DFT results

crystal; symmetry; case; functional; result
Nb4Ta; No. 12; -; DFT (PBEsol); volume 18 Å³/atom
PdCo3Ni3; R3m; -; DFT (PBEsol); computed band gap 0.0 eV
zinc-blende HgS; -; ε = +3.6% along [110], all other strain components zero; DFT (PBEsol); "energy relative to the unstrained cell 8.655 meV/atom; uniaxial stress, positive in tension 3.052 GPa"
C20H18; No. 5; at 1.5 GPa; HSE06+D3(BJ); computed smallest direct gap 4.047 eV